[MACE-MPA-0 (machine-learned potential)] orthorhombic Ta₄Pd (space group Fmmm): enthalpy of formation = -0.14 eV/atom
[DFT-HSE06] orthorhombic MnFe₈Pt₂Pd (space group Amm2) (remark: not the ground state; doubtful: it includes the strain energy of another functional's geometry): enthalpy of formation = -0.27 eV/atom